Simulation summary

## tetragonal Ag₃Cu₄F₁₂ (silver copper fluoride) in No. 107
r²SCAN results
volume: 12.5 Å³ per atom

## tetragonal K₂NaMnF₆ (potassium sodium manganese fluoride) in No. 87
r²SCAN+U results
volume: 14.2 Å³ per atom

## trigonal Li₂NbAs₂ (lithium niobium arsenide) in No. 164
r²SCAN results
density: 4.94 g/cm³
cohesive energy: 3.71 eV/atom
states at Fermi level: 0.278 per eV per atom

## tetragonal intermetallic Ce₂In₄SnBi in No. 139
r²SCAN results
net magnetic moment: 0.00 μB per atom